| compound | system | functional | remark | log10 D (cm²/s) at 100 °C, E$_F$ at the CBM, with trapping in charge state -1 | log10 D (cm²/s) at 200 °C, E$_F$ at the CBM, with trapping in charge state -1 | log10 D (cm²/s) at 300 °C, E$_F$ at the CBM, with trapping in charge state -1 | log10 D (cm²/s) at 400 °C, E$_F$ at the CBM, with trapping in charge state -1 |
|---|---|---|---|---|---|---|---|
| H interstitial in amorphous InGaZnO$_4$ (cooling rate 270 K/ps) | realization no. 5 of the 168-atom cell | HISS + transition-state theory with r2SCAN prefactors | a learned potential made the glass; the activation energy is too high, to judge by measurements | -24.6 | -19.5 | -16.1 | -13.7 |
| hydrogen interstitial (H_i) in a-In-Si-Zn-O with In:Si:Zn = 3:1:2 | realization no. 5 of the 145-atom cell | HSE06 + transition-state theory with r2SCAN prefactors | a learned potential made the glass; the activation energy is too high, to judge by measurements on In-Ga-Zn oxides | -17.2 | -13.9 | -11.7 | -10.2 |